Computed values

Crystal, Space group, Case, experiment, Method, Remark, Result
Al1 Ga3 N4, Pm, "point defect Si_Ga (site 1 of 3), sublattice concentration 1/12", -, PBEsol, -, unit-cell parameter a 5.155 angstrom; cell parameter along the b axis 3.161 angstrom; length of lattice vector c 5.469 angstrom; average distance from the dopant site to its 4 nearest neighbors 1.781 angstrom; relative change in volume per atom 0.040 %
Hf1 S4 Sn1, P2/m, -, -, r²SCAN+D3(BJ), -, average distance from S to its 3 nearest neighbors 2.559 angstrom
L12 PdAu₃, Pm-3m, -, -, PBE, doubtful, D(E) averaged from about 0.2 eV below to about 0.2 eV above E_F 0.316 states/eV per atom
InSb (indium antimonide), -, "(110) slab, t_film = 9.1 Å", "electron affinity 4.59 eV (single crystal, (110) face, photoelectric threshold minus gap)", HSE06, -, conduction band minimum below the vacuum level 3.57 eV
MoSeS (molybdenum sulfide selenide), -, isolated sheet, -, LDA, -, conduction band minimum below the vacuum level 4.07 eV
Al1 Ga2 In1 P4(010) surface, Cm, t_film = 5.9 Å, -, PBE, -, VBM depth below vacuum 5.46 eV
S1 Se1 W1, -, "point defect Br_S in a sheet, sublattice concentration 1/12", -, PET-OMat-S (machine-learned potential), -, substitution energy E_sub 1.16 eV
CdSb-type zinc monoantimonide(001) surface, -, t_film = 12.3 Å, -, MACE-MPA-0 (machine-learned potential), -, surface energy σ 0.31 J m⁻²